Li4MgN2 in I41/amd; DFT (r2SCAN); calculated density 1.73 g/cm3; energy relative to competing phases 79 meV per atom; E_coh 3.02 eV per atom
YZrAs2 in #166; DFT (r2SCAN); calculated density 6.16 g/cm3; energy relative to competing phases 26 meV per atom; E_coh 5.44 eV per atom; D(EF) 0.44 per eV per atom
Zn2B2O5 in #2; DFT (r2SCAN); calculated density 4.45 g/cm3; energy relative to competing phases 53 meV per atom; E_coh 5.44 eV per atom
Ti2O3(OH)2·2H2O in #12; r²SCAN+rVV10; calculated density 2.71 g/cm3; energy relative to competing phases 41 meV per atom; E_coh 4.87 eV per atom